Simulation summary

r²SCAN run on interstitial Ge solute atom in hydrogen-containing amorphous silicon nitride (SiN:H, 20% H), net charge 0, mean of per-cell minimum-energy sites (remark: this method missed its lab check; the glass is a bond-switching model; the guest binds to a flaw of the glass in some cells) finished: distance between Ge and the closest atom = 1.66 Å
GGA-PBEsol run on Ru in P63/mmc, Ge on Ru's site at the prismatic ⟨a⟩ edge dislocation, Burgers vector 1/3⟨11-20⟩, line along [0001], glide plane (1-100), one defect per 8.5 Å of line finished: bulk value of the shortest Ge bond length = 2.65 Å, Löwdin partial charge of Ge in bulk material = -0.41 e